{"formula": "Ca₄As₂HBr", "sg": "No. 166", "xc": "PBEsol+D3", "remark": "without LO-TO splitting", "highest phonon wavenumber at q = 0 (without LO–TO splitting) [1/cm]": 698}
{"formula": "C₁₈H₁₂Br₄", "sg": "No. 2", "case": "at 4 GPa", "xc": "r²SCAN+D3(BJ)", "remark": "without LO-TO splitting", "highest phonon wavenumber at q = 0 (without LO–TO splitting) [1/cm]": 3244}
{"formula": "VPdCoNi", "sg": "Pmmm", "xc": "MACE-MPA-0 (machine-learned potential)", "remark": "without LO-TO splitting", "highest phonon wavenumber at q = 0 (without LO–TO splitting) [1/cm]": 252}
{"formula": "ordered Sn₀.₂₅Ge₀.₂₅Si₀.₅O₂", "sg": "No. 143", "xc": "PET-OMAD-S (machine-learned potential)", "remark": "without LO-TO splitting", "highest phonon wavenumber at q = 0 (without LO–TO splitting) [1/cm]": 1164}
{"formula": "C12H20CoN2O12", "sg": "C2/m", "case": "at 0.5 GPa", "xc": "r²SCAN+rVV10", "remark": "doubtful: it relaxed to a cell whose proportions differ from the given one's by over 8%; without LO-TO splitting", "highest phonon wavenumber at q = 0 (without LO–TO splitting) [1/cm]": 3530}
{"formula": "TiCuAl", "sg": "No. 74", "xc": "EAM (force field)", "remark": "without LO-TO splitting", "highest phonon wavenumber at q = 0 (without LO–TO splitting) [1/cm]": 429}
{"formula": "AsSb₂Te₄", "sg": "No. 166", "xc": "r²SCAN+rVV10", "remark": "without LO-TO splitting", "highest phonon wavenumber at q = 0 (without LO–TO splitting) [1/cm]": 156}
{"formula": "LaLiGa", "sg": "No. 194", "xc": "r2SCAN", "remark": "without LO-TO splitting", "highest phonon wavenumber at q = 0 (without LO–TO splitting) [1/cm]": 353}
{"formula": "ScAl₆BN₈", "sg": "No. 156", "xc": "PET-OMat-S (machine-learned potential)", "remark": "without LO-TO splitting", "highest phonon wavenumber at q = 0 (without LO–TO splitting) [1/cm]": 1104}
{"formula": "RhCu₇", "sg": "No. 225", "xc": "GFN1-xTB (tight binding)", "remark": "without LO-TO splitting", "highest phonon wavenumber at q = 0 (without LO–TO splitting) [1/cm]": 179}
{"formula": "Na₂ZnBr₂I₂", "sg": "No. 1", "xc": "PBEsol", "remark": "without LO-TO splitting", "highest phonon wavenumber at q = 0 (without LO–TO splitting) [1/cm]": 204}
{"formula": "Ag₂ZnSiS₄", "sg": "No. 82", "xc": "r2SCAN", "remark": "without LO-TO splitting", "highest phonon wavenumber at q = 0 (without LO–TO splitting) [1/cm]": 494}